| crystal | space group | theory | plasma frequency [eV] | rms Fermi velocity [×10⁵ m/s] | resistivity times mean free path [×10⁻¹⁶ Ω m²] | lowest plasma frequency [eV] | highest plasma frequency [eV] | resistivity times mean free path along best axis [×10⁻¹⁶ Ω m²] |
|---|---|---|---|---|---|---|---|---|
| Ta2PtSe2S4 | C2/m | r²SCAN+rVV10 | 2.29 | 5.77 | 54.8 | 0.26 | 3.79 | 20.4 |